Q: What does r2SCANh give for NaCa6Ni3O12 (C2)?
A: The formation energy from the elements is -2.31 eV per atom.

Task: estimate the r2SCAN+U result for hexagonal CdFe₄V₂O₁₂ (P6₃/mmc).
Answer: formation energy from the elements -1.84 eV per atom

Task: estimate the r2SCAN result for trigonal Ti₃NbMn₆Al₂ (10-13) (P3m1).
Answer: specific surface energy 2.16 J/m^2

Q: What does r2SCAN give for triclinic YRuVO₆ (P-1)?
A: The net spin moment is 0.00 μ_B/atom.

Task: estimate the r2SCAN result for orthorhombic Ni₄PdPt (Pmm2).
Answer: mean atomic volume 12.2 Å³ per atom

Q: What does r2SCAN+rVV10 give for ZnTiSb2O6 (P2/c)?
A: The computed direct band gap is 2.41 eV.

Q: What does r2SCAN give for rhombohedral ZrTi₂C (R-3m)?
A: The mean atomic volume is 15.7 Å³ per atom.

Q: What does r2SCAN give for monoclinic PdGa₂O₃ (P2₁/m)?
A: The mean atomic volume is 11.5 Å³ per atom.

Task: estimate the r2SCAN+U result for triclinic TiSi₂O₅ (P-1).
Answer: mean atomic volume 13.3 Å³ per atom

Task: estimate the r2SCAN result for rhombohedral Mg₂NBr (0001) (R-3m) (remark: may be polar).
Answer: specific surface energy 1.43 J/m^2

Q: What does r2SCAN give for tetragonal PdSc₂O₄ (I4/mmm)?
A: The formation energy from the elements is -2.57 eV per atom.

Task: estimate the HSE06 result for alpha-triphosphorus pentanitride (C2/c).
Answer: computed band gap 5.06 eV
In the lab, P3N5 (amorphous) shows an optical gap of 5.1 eV (film, approximate value).

Task: estimate the r2SCAN result for trigonal VRu₃Si₂ (10-10) (P-3m1).
Answer: E_vac − EF 4.53 eV

Q: What does r2SCAN+U give for Li8Mn3Ge4O15 (Cm)?
A: The mean atomic volume is 11.2 Å³ per atom.

Q: What does r2SCAN+rVV10 give for tetragonal Cu₄AuPO₄ (P4/nmm)?
A: The crystal density is 6.60 g/cm3, the energy relative to competing phases is 251 meV per atom, the cohesive energy is 4.40 eV per atom and the N(EF) is 0.40 per eV per atom.

Task: estimate the r2SCAN result for orthorhombic Sr₂LaSi (Cmcm).
Answer: formation energy from the elements -0.35 eV per atom